Simulation summary

NiZrGeAs (space group P4/nmm) was studied in PBEsol, where its elastic stiffness constant C33 equals 210.9 GPa, its elastic stiffness constant C44 equals 99.49 GPa, its Poisson's ratio (Hill) equals 0.254, its isotropic aggregate VP equals 5.691 km/s, its aggregate shear-wave velocity VS equals 3.267 km/s and its elastic Debye temperature θD equals 431.4 K.
Within HSE06, tetragonal CoRu4Hf5 (110) (space group P4/mmm, No. 123) (9.1 Å thick film) is found to have a calculated energy band gap of 0.0 eV.
tetragonal Sr4SbAsBr2 (space group I-4m2, No. 119) was studied in vdW-DF2, where its conduction-band effective mass equals 0.19 m₀.
Within PBEsol, orthorhombic AlIn2Sb3 (space group Cmc2_1, No. 36) is found to have an electronic density of states near the Fermi level (within about 0.4 eV) of 0.350 states/eV per atom.
NbMoAs2 (space group Pc) was studied in HSE06, where its heat of formation equals -0.6 eV atom⁻¹.
RbCuO2 (space group Cmcm) was studied in HISS, where its calculated energy band gap equals 3.8 eV.
triclinic Al2Pd5 (space group P-1, No. 2) was studied in LDA, where its electronic density of states near the Fermi level (within about 0.4 eV) equals 0.403 states/eV per atom.
Within HSE06, monoclinic Bi2Ni3Te2 (110) (space group C2/m, No. 12) (11.3 Å thick film) (remark: doubtful: it includes the strain energy of another functional's geometry) is found to have a surface energy σ of 0.5 J/m2.
hexagonal AuMn4C2As (11-20) (space group P-6m2, No. 187) (7.4 Å thick film) was studied in r²SCAN, where its work function equals 4.5 eV.
Within r²SCAN, a neutral Cu-on-Al antisite in Au7CuAl2 (space group I4/mmm) (30-atom cell) is found to have an electronic density of states near the Fermi level (within about 0.4 eV) of 0.300 states/eV per atom.
Within r²SCAN, the (001) surface of CoCu8 (space group I4/mmm) (5.3 Å film) is found to have a work function of 4.6 eV.
Within DD-r2SCANH, a neutral H interstitial (H_i) in orthorhombic UBaSi2O8 (space group Cmcm, No. 63) (24 atoms per supercell) (remark: doubtful: differences from other cells or methods may come from unequal k-meshes, smearings or other settings) is found to have a highest spin magnetic moment among all atomic sites of 0.683 μB.
Within r2SCAN+rVV10, the (100) surface of CrRu2 (space group C2/m) (9.3 Å film) is found to have a surface energy σ of 3.3 J/m2.
Within PET-MAD-S 1.6 (machine-learned potential), tetragonal PtTi2Si2 (space group P4/mbm, No. 127) is found to have an atomic volume of 15 Å³/atom.
Within LDA, rhombohedral Al3GaPSb3 (11-20) (space group R3m, No. 160) (6.4 Å thick film) is found to have an ionization energy of 5.2 eV.
Within r²SCAN, the (010) surface of NiTi (space group Pnma) (4.1 Å film) is found to have a mean NN distance of 2.302 Å, an extent of the slab's atomic coordinates along the surface normal of 1.949 Å and a minimum atomic pair distance r_min of 2.302 Å.
A neutral missing Li atom (v_Li) (site 3 of 3) in rhombohedral CuLi3Cl4 (space group R3m, No. 160) (32-atom simulation cell, with respect to the elemental phases) was studied in MACE-MPA-0 (machine-learned potential), where its E_form equals 2.9 eV.
Within vdW-DF-cx, Mn on the Fe site (Mn_Fe) in rhombohedral FeLa2NaO6 (space group R-3, No. 148) (substitution level 1/4) is found to have a net μ_spin per cell of 11 μB and a highest spin magnetic moment among all atomic sites of 2.293 μB.
Pt on the Pd site (Pt_Pd) in monoclinic PdYGe2 (space group C2/m, No. 12) (substitution level 1/8) was studied in MACE-MPA-0 (machine-learned potential), where its substitution energy E_sub equals -0.5 eV.
Al on the Ge site (Al_Ge) in trigonal Ga3CoSc3Ge2 (space group P31m, No. 157) (substitution level 1/6) was studied in PBEsol, where its electronic density of states near the Fermi level (within about 0.4 eV) equals 0.337 states/eV per atom.
Within LDA, rhombohedral YLaPS (space group R3m, No. 160) (remark: doubtful: it includes the strain energy of another functional's geometry) is found to have a heat of formation of -2.0 eV atom⁻¹.
monoclinic Ga5Mg (110) (space group C2/m, No. 12) (11.0 Å thick film) was studied in r²SCAN, where its work function equals 4.3 eV.
Within vdW-DF2, monoclinic Au6RhZr2 (001) (space group C2/m, No. 12) (12.5 Å thick film) is found to have a work function of 4.6 eV.
Within SOGGA11, W substituting for Ta in GaTaO4 (space group I41md) (1 in 8) is found to have a net μ_spin per cell of 0.995 μB and a highest spin magnetic moment among all atomic sites of 0.619 μB.
Within HSE06, tetragonal PdMnP (100) (space group P4/nmm, No. 129) (9.1 Å thick film) is found to have a calculated energy band gap of 0.0 eV.
Within r²SCAN, tetragonal Ir2YP2 (space group P4/nmm, No. 129) is found to have an atomic volume of 16 Å³/atom.
Within r2SCAN+rVV10, Ni substituting for Cu (site 1 of 2) in kesterite Cu2ZnSnSe4 (space group I-4) (1 in 8) is found to have a net μ_spin per cell of 1.074 μB and a highest spin magnetic moment among all atomic sites of 0.893 μB.
Within optB88-vdW, Al on the Si site (Al_Si) (site 1 of 3) in rhombohedral Ni2PtSi3 (space group R3m, No. 160) (substitution level 1/12) is found to have an electronic density of states near the Fermi level (within about 0.4 eV) of 0.400 states/eV per atom.
Within r²SCAN, orthorhombic Ni3Cs2Te4 (110) (space group Fmmm, No. 69) (11.4 Å thick film) is found to have a mean NN distance of 2.755 Å, an extent of the slab's atomic coordinates along the surface normal of 9.970 Å and a minimum atomic pair distance r_min of 2.315 Å.
tetragonal AlPd2LaMg (100) (space group P4/nmm, No. 129) (12.8 Å thick film) was studied in LDA (remark: doubtful: it includes the strain energy of another functional's geometry), where its surface energy σ equals 1.2 J/m2.
hexagonal CoMnGe (10-10) (space group P6_3/mmc, No. 194) (10.4 Å thick film) was studied in HISS, where its net magnetic moment μ equals 1.6 Bohr magnetons per atom.
Within PET-MAD-S 1.6 (machine-learned potential), cubic Mo3TaC4 (space group Pm-3m, No. 221) is found to have a heat of formation of -0.1 eV atom⁻¹.